Simulation summary

InGaZnO4 (space group P2/m), Sn on Ga's site next to interstitial F, Ga and Zn ordered in rows, charge +1, spin 1/2, about Cs symmetry, nucleus: In with 6 O at 2.16 to 2.26 Å, 5.15 Å from the atom with the most spin; HSE06 (remark: the isotropic part lacks core polarization); isotropic ¹¹⁵In hyperfine coupling a: -8.47 MHz; axial ¹¹⁵In hyperfine coupling b (A∥ = a + 2b): 0.10 MHz
bixbyite In2O3, ruthenium substituting for indium, charge +2, spin 3/2, on the In site with 6 O at a mean 2.18 Å, about S6 symmetry, nucleus: In with 6 O at 2.10 to 2.33 Å, 3.36 Å from the atom with the most spin, mean of 6 alike; r²SCAN on HSE06 geometries (remark: the isotropic part lacks core polarization); isotropic ¹¹⁵In hyperfine coupling a: 37.0 MHz; axial ¹¹⁵In hyperfine coupling b (A∥ = a + 2b): 2.64 MHz